{"compound": "Ti5TaC3", "space_group": "C2/m", "system": "(20-1) facet", "method": "r2SCAN meta-GGA", "surface energy γ [J/m²]": 2.6}
{"compound": "rhombohedral Y2Fe17", "space_group": "R-3m", "system": "(11-23) surface", "method": "r2SCAN meta-GGA", "surface energy γ [J/m²]": 2.0}
{"compound": "Ba24Sr11LuO36", "space_group": "Pmmm", "system": "(100) facet", "method": "r2SCAN meta-GGA", "surface energy γ [J/m²]": 0.4}
{"compound": "ferroelectric LiNbO3", "space_group": "R3c", "system": "(01-12) surface", "method": "r2SCAN+rVV10", "surface energy γ [J/m²]": 1.1}
{"compound": "Hf2Te3", "space_group": "R-3", "system": "(11-20) facet", "method": "r2SCAN meta-GGA", "surface energy γ [J/m²]": 0.6}
{"compound": "Ti3B2", "space_group": "P4/mbm", "system": "(001) facet", "method": "r2SCAN meta-GGA", "surface energy γ [J/m²]": 2.7}
{"compound": "Sc6Te2Se", "space_group": "C2/m", "system": "(310) facet", "method": "r2SCAN+rVV10", "surface energy γ [J/m²]": 1.0}
{"compound": "Al4GeSb2Se", "space_group": "I-42m", "system": "(101) facet", "method": "r2SCAN+rVV10", "surface energy γ [J/m²]": 0.8}
{"compound": "CrMoO4", "space_group": "Cmmm", "system": "(112) facet", "method": "r2SCAN meta-GGA", "surface energy γ [J/m²]": 1.4}
{"compound": "sudburyite (palladium monoantimonide)", "system": "(11-20) facet", "method": "r2SCAN+rVV10", "surface energy γ [J/m²]": 1.0}
{"compound": "cubic calcium titanium trioxide", "system": "(001) facet", "method": "r2SCAN meta-GGA", "surface energy γ [J/m²]": 1.2}
{"compound": "FeIr4", "space_group": "I4/m", "system": "(231) facet", "method": "r2SCAN+rVV10", "surface energy γ [J/m²]": 3.2}
{"compound": "Mg3AuGa3", "space_group": "C2/m", "system": "(20-1) facet", "method": "r2SCAN meta-GGA", "surface energy γ [J/m²]": 0.8}
{"compound": "FeCo6Ga5", "space_group": "P-3m1", "system": "(0001) facet", "method": "r2SCAN meta-GGA", "surface energy γ [J/m²]": 1.7}
{"compound": "Fe2Co", "space_group": "I4/mmm", "system": "(103) facet", "method": "r2SCAN meta-GGA", "surface energy γ [J/m²]": 2.7}
{"compound": "PrCuSe2", "space_group": "P21/c", "system": "(11-1) facet", "method": "r2SCAN meta-GGA", "surface energy γ [J/m²]": 0.4}